Calculated properties

* ZrHfO4 [Pc, #7], F–Ta defect pair (F(O)–Ta(Hf)), ordered alloy, lowest-energy configuration for each charge state: HSE (remark: the pair may not be bound; the supercell may bias an open shell's anisotropy; not checked against measurements) lowest principal value of the elastic dipole (positive if it expands the crystal) (charge +1, Fermi level at the valence band top) -5.6 eV, middle principal value of the elastic dipole (positive if it expands the crystal) (charge +1, Fermi level at the valence band top) 0.2 eV, highest principal value of the elastic dipole (positive if it expands the crystal) (charge +1, Fermi level at the valence band top) 1.2 eV
* a single Au adatom on Cu(100) under 3% of biaxial tension: r²SCAN+rVV10 distance to the nearest Cu atom (at the easiest hop's saddle) 2.43 Å, height above the clean surface's outermost atom (at the easiest hop's saddle) 1.96 Å, Bader charge (at the easiest hop's saddle) -0.37 e, magnitude of its Hirshfeld spin moment (at the easiest hop's saddle) 0.00 μB